Computed values

compound & symmetry & case & functional & remark & strain perpendicular to the (0001) plane [%] \\
\hline
cesium vanadium trichloride (CsVCl$_{3}$) & P6$_{3}$/mmc, No. 194 & (0001) biaxial strain, ε = +1.5% & r²SCAN & doubtful: the run may have ended in a false, metastable or unconverged electronic or spin state & -0.451 \\
K$_{2}$ScInO$_{4}$ & P-6m2, No. 187 & (0001) biaxial strain, ε = +2% & HSE06 & - & -0.859 \\
ZnMn$_{2}$TiO$_{6}$ & R3, No. 146 & (0001) biaxial strain, ε = +0.75% & HSE06 & - & -0.609 \\
Ta$_{2}$Cr$_{3}$C$_{2}$N$_{3}$ & P3m1, No. 156 & (0001) biaxial strain, ε = -1.5% & r²SCAN & - & 0.642 \\